Computed values

Compound  Symmetry  Method  Remark  Energy of mixing from Fe3W and Ni3W in the Pm-3m structure [meV/atom]
FeNi5W2  I4/mmm  WC  doubtful: it includes the strain energy of another functional's geometry  -64.50